Calculated properties

compound  space group  system  functional  superconducting critical temperature T_c at a hole concentration of 0.1 per atom [K]  anisotropic T_c at a doping of 0.1 holes per atom [K]  λ at 0.1 holes/atom  ħω_log at a doping level of 0.1 holes per atom [meV]
Zn4KP3  R-3m  carriers: holes, per-atom: 0.1  DFT-PBEsol  1.1  1.3  0.48  11.5